Compound  Symmetry  Case  Functional  Remark  Result
β-Si3N4  P63/m  vacancy of N, charge +2, spin 1/2, on the N site with 3 Si at a mean 1.73 Å, about Cs symmetry, nucleus: N with 3 Si at 1.68 to 1.76 Å, 3.79 Å from the atom with the most spin, mean of 2 alike  DD-PBE0 on HSE06 geometries  this charge is never the stable one  a_iso(¹⁴N) 4.04 MHz; axial part b of the ¹⁴N hyperfine interaction (A∥ = a_iso + 2b) 1.14 MHz; ¹⁴N nuclear quadrupole coupling constant -2.19 MHz; Voronoi spin population of the atom 0.021 electrons
wurtzite aluminum nitride  -  C interstitial, charge 0, spin 1, about Cs symmetry, nucleus: N with 1 C at 1.31 Å and 2 Al at 1.81 to 1.86 Å, 1.31 Å from the atom with the most spin  r2SCAN on HSE06 geometries  the ground state is unsure; in a test radical the isotropic part was over 25% off the all-electron value  a_iso(¹⁴N) 16.6 MHz; axial part b of the ¹⁴N hyperfine interaction (A∥ = a_iso + 2b) 9.24 MHz
sinoite (disilicon dinitride oxide)  -  pair made of B on the Si site and a vacant O site, charge 0, spin 1/2, about C1 symmetry, nucleus: N with 3 Si at 1.72 to 1.73 Å, 1.73 Å from the atom with the most spin  DFT-HSE06  -  a_iso(¹⁴N) 22.5 MHz; axial part b of the ¹⁴N hyperfine interaction (A∥ = a_iso + 2b) 3.47 MHz; ¹⁴N nuclear quadrupole coupling constant -2.13 MHz; EFG asymmetry (Vxx − Vyy)/Vzz 0.13; Voronoi spin population of the atom 0.069 electrons; l = 0 projected spin population in the atom's PAW sphere 0.008 electrons
wurtzite gallium nitride  -  Cu on the Ga site, charge -1, spin 1/2, about Cs symmetry, nucleus: N with 3 Ga at 1.92 Å and 1 Cu at 1.96 Å, 1.96 Å from the atom with the most spin  DD-PBE0 on HSE06 geometries  -  a_iso(¹⁴N) 26.3 MHz; axial part b of the ¹⁴N hyperfine interaction (A∥ = a_iso + 2b) 8.20 MHz; ¹⁴N nuclear quadrupole coupling constant 0.33 MHz; Voronoi spin population of the atom 0.163 electrons